First-principles data

Compound & Symmetry & Case & Method & v$_{F}$ (Fermi-surface average) [×10⁵ m/s] \\
\hline
BiRe$_{2}$O$_{6}$ (bismuth rhenium oxide) & C2/c, No. 15 & r2SCAN-relaxed structure, b < c < a & hybrid DFT (HSE06) & 4.34 \\